Calculated properties

Q: What does DFT (r2SCAN) give for orthorhombic BaPt₅Sn₃ (Cmcm)?
A: The zz component of the Ba electric-field-gradient tensor in its principal axis system is -2.23 ×10²¹ V/m², the Ba-site field-gradient asymmetry parameter is 0.89, the magnitude of the Ba quadrupole coupling constant is 12.7 MHz and the highest ν_NQR(Ba) is 7.15 MHz.

Task: estimate the r2SCAN+rVV10 result for monoclinic K₂PbCeS₄ (P2/m).
Answer: zz component of the Pb electric-field-gradient tensor in its principal axis system 3.77 ×10²¹ V/m² and Pb-site field-gradient asymmetry parameter 0.13

Q: What does r2SCAN+rVV10 give for Fr2Ag2HfSe4 (C222)?
A: The zz component of the Fr electric-field-gradient tensor in its principal axis system is -10.1 ×10²¹ V/m², the Fr-site field-gradient asymmetry parameter is 0.45, the zz component of the Hf electric-field-gradient tensor in its principal axis system is -1.39 ×10²¹ V/m², the Hf-site field-gradient asymmetry parameter is 0.45, the magnitude of the Hf quadrupole coupling constant is 114 MHz and the highest ν_NQR(Hf) is 23.8 MHz.

Task: estimate the DFT (r2SCAN) result for orthorhombic Y₂RhCu₃ (Fmmm).
Answer: zz component of the Rh electric-field-gradient tensor in its principal axis system 6.34 ×10²¹ V/m² and Rh-site field-gradient asymmetry parameter 0.72

Q: What does r2SCAN+rVV10 give for monoclinic Ba₄IrSe (C2/m)?
A: The zz component of the Se electric-field-gradient tensor in its principal axis system is -2.32 ×10²¹ V/m² and the Se-site field-gradient asymmetry parameter is 0.58.

Q: What does DFT (r2SCAN) give for Ca4PNSe (Cmcm)?
A: The zz component of the Se electric-field-gradient tensor in its principal axis system is -5.16 ×10²¹ V/m² and the Se-site field-gradient asymmetry parameter is 0.23.

Q: What does DFT (r2SCAN) give for monoclinic KSbO₂ (C2/c)?
A: The zz component of the K electric-field-gradient tensor in its principal axis system is -2.98 ×10²¹ V/m², the K-site field-gradient asymmetry parameter is 0.18, the magnitude of the K quadrupole coupling constant is 4.34 MHz, the highest ν_NQR(K) is 2.18 MHz, the zz component of the Sb electric-field-gradient tensor in its principal axis system is -38.6 ×10²¹ V/m² and the Sb-site field-gradient asymmetry parameter is 0.58.

Task: estimate the DFT (r2SCAN) result for rhombohedral SrPdCuZn (R3m).
Answer: zz component of the Zn electric-field-gradient tensor in its principal axis system 7.88 ×10²¹ V/m², Zn-site field-gradient asymmetry parameter 0.00, magnitude of the Zn quadrupole coupling constant 23.2 MHz and highest ν_NQR(Zn) 6.97 MHz